{"compound": "Zn2GeSiN4", "space_group": "Pm", "system": "neutral Ge-on-Zn antisite (4-fold site), 32-atom cell, from the pure elements", "method": "r²SCAN", "energy of formation [eV]": 2.9}
{"compound": "AuFr4Cl3", "space_group": "No. 65", "system": "neutral v_Cl center (site 2 of 2), 32-atom cell, from the pure elements", "method": "PBEsol", "energy of formation [eV]": 4.1}